DFT results

1. wurtzite GaSb (space group P63mc), (10-10) surface, 11.4 Å film: DFT-PBEsol EA 4.1 eV; vs observed: GaSb (F-43m): electron affinity 4.06 eV (approximate value)